{"formula": "gas-phase dissociative electron attachment e⁻ + BH(NEt2) → BH⁻ + NEt2", "xc": "r²SCAN-D4//ωB97X-D3(BJ)", "remark": "not checked against measurements", "thermochemical onset at 0 K [eV]": 4.36}
{"formula": "the gas-phase ion-pair formation e⁻ + Si(CH2Ph)(OMe)3 → Si(OMe)3⁺ + CH2Ph⁻ + e⁻", "xc": "ωB97M-V//ωB97X-D3(BJ)", "remark": "not checked against measurements", "thermochemical onset at 0 K [eV]": 8.82}
{"formula": "loss of O⁻ from NbOF2 on gas-phase electron attachment to leave neutral NbF2", "xc": "r²SCAN-D4//ωB97X-D3(BJ)", "remark": "not checked against measurements", "thermochemical onset at 0 K [eV]": 5.87}
{"formula": "the gas-phase dissociative electron attachment e⁻ + Ti(OH) → Ti + OH⁻", "xc": "r²SCAN-D4//ωB97X-D3(BJ)", "remark": "not checked against measurements; a ground state's spin is unsure", "thermochemical onset at 0 K [eV]": 3.53}
{"formula": "gas-phase ion-pair formation e⁻ + TaMeCl → TaMe⁺ + Cl⁻ + e⁻", "xc": "B2GP-PLYP-D3(BJ)//ωB97X-D3(BJ)", "remark": "not checked against measurements; a ground state's spin is unsure", "thermochemical onset at 0 K [eV]": 8.16}
{"formula": "gas-phase reaction e + SnBr2 → SnBr + Br⁺ + 2e", "xc": "CCSD(T)//ωB97X-D3(BJ)", "remark": "not checked against measurements", "thermochemical onset at 0 K [eV]": 14.97}
{"formula": "loss of H⁻ from YH2(NH2) on gas-phase electron attachment to leave neutral YH(NH2)", "xc": "PBE0-D3(BJ)//ωB97X-D3(BJ)", "remark": "not checked against measurements", "thermochemical onset at 0 K [eV]": 2.32}
{"formula": "the gas-phase dissociative electron attachment e⁻ + InCl2(OSiH3) → InCl2 + SiH3O⁻", "xc": "B2GP-PLYP-D3(BJ)//ωB97X-D3(BJ)", "remark": "not checked against measurements", "thermochemical onset at 0 K [eV]": 0.52}
{"formula": "reaction GeH2(SiH3)(g) + e⁻ → GeH2(g) + SiH3⁺(g) + 2e⁻", "xc": "PBE0-D3(BJ)//ωB97X-D3(BJ)", "remark": "not checked against measurements", "thermochemical onset at 0 K [eV]": 10.38}
{"formula": "the gas-phase dissociative ionization e⁻ + n-C3F7OCF=CF2 → CF3CF2CFOCFCF2 + F⁺ + 2 e⁻", "case": "parent molecule: perfluoro(propyl vinyl ether)", "xc": "ωB97M-V//ωB97X-D3(BJ)", "thermochemical onset at 0 K [eV]": 22.62}
{"formula": "formation of the SiF(NH2)⁺/F⁻ ion pair in electron collisions with free SiF2(NH2) molecules", "xc": "r²SCAN-D4//ωB97X-D3(BJ)", "remark": "not checked against measurements", "thermochemical onset at 0 K [eV]": 10.55}
{"formula": "electron-impact cracking of TiF(OH) gas to TiF⁺ + OH + 2e⁻", "xc": "CCSD(T)//ωB97X-D3(BJ)", "remark": "not checked against measurements", "thermochemical onset at 0 K [eV]": 12.37}
{"formula": "the gas-phase dissociative ionization e⁻ + SiMeCl2 → SiCl2 + CH3⁺ + 2 e⁻", "xc": "CCSD(T)//ωB97X-D3(BJ)", "remark": "not checked against measurements", "thermochemical onset at 0 K [eV]": 11.80}
{"formula": "dissociative attachment reaction e⁻ + [AlH3]2(g) → AlH3⁻(g) + AlH3(g)", "xc": "r²SCAN-D4//ωB97X-D3(BJ)", "remark": "not checked against measurements", "thermochemical onset at 0 K [eV]": 1.02}
{"formula": "gas-phase dissociative electron attachment e⁻ + InHEt → InEt⁻ + H", "xc": "r²SCAN-D4//ωB97X-D3(BJ)", "remark": "not checked against measurements", "thermochemical onset at 0 K [eV]": 1.21}
{"formula": "the gas-phase dissociative electron attachment e⁻ + SnMeF2 → SnF2 + CH3⁻", "xc": "PBE0-D3(BJ)//ωB97X-D3(BJ)", "remark": "not checked against measurements", "thermochemical onset at 0 K [eV]": 0.88}
{"formula": "the gas-phase ion-pair formation e⁻ + Mo(cod)(CO) → Mo(CO)⁻ + cod⁺ + e⁻", "case": "cod: 1,5-cyclooctadiene", "xc": "B2GP-PLYP-D3(BJ)//ωB97X-D3(BJ)", "remark": "not checked against measurements; the double hybrid and the other functionals disagree; a ground state's spin is unsure", "thermochemical onset at 0 K [eV]": 11.15}
{"formula": "gas-phase dissociative electron attachment e⁻ + Ru(CO)4(NCMe) → Ru(CO)3(NCMe)⁻ + CO", "case": "NCMe: acetonitrile", "xc": "r²SCAN-D4//ωB97X-D3(BJ)", "remark": "not checked against measurements", "thermochemical onset at 0 K [eV]": 0.31}
{"formula": "the gas-phase dissociative ionization e⁻ + GeHMeCl → GeHMe + Cl⁺ + 2 e⁻", "xc": "B2GP-PLYP-D3(BJ)//ωB97X-D3(BJ)", "remark": "not checked against measurements", "thermochemical onset at 0 K [eV]": 16.00}
{"formula": "formation of the MoF⁺/NH2⁻ ion pair in electron collisions with free MoF(NH2) molecules", "xc": "B2GP-PLYP-D3(BJ)//ωB97X-D3(BJ)", "remark": "not checked against measurements", "thermochemical onset at 0 K [eV]": 10.81}
{"formula": "formation of the MoOCl⁺/O⁻ ion pair in electron collisions with free MoO2Cl molecules", "xc": "B2GP-PLYP-D3(BJ)//ωB97X-D3(BJ)", "remark": "not checked against measurements", "thermochemical onset at 0 K [eV]": 13.32}
{"formula": "gas-phase ion-pair formation e⁻ + GaH3(SMe2) → GaH2(SMe2)⁺ + H⁻ + e⁻", "xc": "B2GP-PLYP-D3(BJ)//ωB97X-D3(BJ)", "remark": "not checked against measurements", "thermochemical onset at 0 K [eV]": 8.39}
{"formula": "loss of O⁻ from MoOBr4 on gas-phase electron attachment to leave neutral MoBr4", "xc": "ωB97M-V//ωB97X-D3(BJ)", "remark": "not checked against measurements; unsure, as CCSD(T) disagrees", "thermochemical onset at 0 K [eV]": 2.77}
{"formula": "gas-phase electron-impact dissociative ionization e + CHF2I → CHFI⁺ + F + 2e", "xc": "ωB97M-V//ωB97X-D3(BJ)", "thermochemical onset at 0 K [eV]": 13.06}